Simulation summary

According to DFT (PBEsol), KLaSe2 [P63/mmc] has a lowest zone-center optical phonon frequency (negative if imaginary) of 30.93 cm⁻¹, an average high-frequency dielectric constant of 5.438, a direction-averaged n(0) of 2.332 and a birefringence (n_e − n_o) of -0.324.

According to evGW0@PBEsol, Al4BAs3Sb2 [Cm] has a calculated electronic band gap of 1.3 eV.

At the DFT (PBEsol) level, TaRh2 [Cmcm, #63] (-3.6% biaxial (010) strain at constant perpendicular cell length) (remark: without LO-TO splitting) shows a maximum zone-center phonon frequency (no LO-TO splitting) of 268 cm⁻¹.

According to MACE-MPA-0+D3(BJ) (machine-learned potential), Cu2ZnBr4 [I-42m, #121] has a volume of 25 Å³ per atom.